Calculated properties

PBEsol predicts that TaTiGe$_{2}$Si$_{2}$ (space group C2) has a density of states within about 0.2 eV of the Fermi energy of 0.295 states/eV per atom, a Hill shear modulus of 114.5 GPa, an aggregate Young's modulus Y (VRH) of 276.9 GPa, a direction-averaged Drude plasma frequency of 4.306 eV, a ρ × λ (directional average) of 19.28 10⁻¹⁶ Ω m² and a Voigt-Reuss-Hill Poisson ratio ν$_{VRH}$ of 0.209.